Calculated properties

crystal; symmetry; system; method; remark; top zone-centre optical mode [cm⁻¹]
Al2NP; P3m1; +1% biaxial strain in the (0001) plane; r2SCAN; without LO-TO splitting; 753
tetragonal RhSn2; I4/mcm, no. 140; +3% isotropic strain within the (110) plane; MACE-MPA-0 (machine-learned potential); without LO-TO splitting; 143